Within r2SCAN meta-GGA, AlAu₁₁Ba (C2/m, No. 12) is found to have a unscreened plasma energy of free electrons of 4.61 eV, a least unscreened plasma energy over polarisations of 3.86 eV, a plasmonic quality −ε1/ε2 at 633 nm of 0.81, a sunlight absorbed by an opaque piece of 32 %, a daylight through a 10 nm film of 34 % and a width of hyperbolic range of 0.00 eV.
Within r2SCAN meta-GGA, AuPd₃Sb₆Te₂ (R-3, No. 148) is found to have an electrons per atom (filled shells, Pd 4d) of 9.2, a band centre from the Fermi level (filled shells, Pd 4d) of -3.82 eV, an electrons per atom (filled shells, Au 5d) of 9.5, a band centre from the Fermi level (filled shells, Au 5d) of -5.45 eV, an electrons per atom (filled shells, Sb 5s) of 1.8 and a band centre from the Fermi level (filled shells, Sb 5s) of -9.34 eV.
HTeSe₂ (C2/m, No. 12) was studied in r2SCAN+rVV10, where its unscreened plasma energy of free electrons equals 6.20 eV, its least unscreened plasma energy over polarisations equals 0.69 eV, its lowest plasmon equals 4.78 eV, its width of clear window above plasmon equals 0.00 eV, its plasmonic quality −ε1/ε2 at 633 nm equals 0.92 and its sunlight absorbed by an opaque piece equals 31 %.
Within r2SCAN meta-GGA, PtVNb₁₄ (P4/mmm, No. 123) is found to have a mean Bader charge (Nb) of 0.11 e, a mean Bader charge (V) of 0.27 e and a mean Bader charge (Pt) of -1.85 e.
Within r2SCAN meta-GGA, K3VMo3O13·2H2O (C2/m) is found to have a field gradient Vzz (V) of -3.80 ×10²¹ V/m², a field gradient's asymmetry (V) of 0.12, a quadrupole coupling size (V) of 4.77 MHz and a highest NQR line (V) of 1.02 MHz.
InAu₃Cu₄ (Pmma, No. 51) was studied in r2SCAN meta-GGA, where its mean Bader basin volume (Cu) equals 11.8 Å³, its mean Bader basin volume (Au) equals 18.8 Å³ and its mean Bader basin volume (In) equals 15.9 Å³.
CoIrAsO6 (P-31c) was studied in r2SCAN+U, where its site moments (Co) equals 2.60 μB, its site moments (Ir) equals -0.72 μB and its site moments (O) equals -0.11 μB.
AgYGe₂ (P2₁/m, No. 11) was studied in r2SCAN meta-GGA, where its electrons per atom (filled shells, Y 4d) equals 2.1, its band centre from the Fermi level (filled shells, Y 4d) equals -2.88 eV, its electrons per atom (filled shells, Ag 4d) equals 9.8, its band centre from the Fermi level (filled shells, Ag 4d) equals -5.61 eV, its electrons per atom (filled shells, Ge 4s) equals 1.4 and its band centre from the Fermi level (filled shells, Ge 4s) equals -9.37 eV.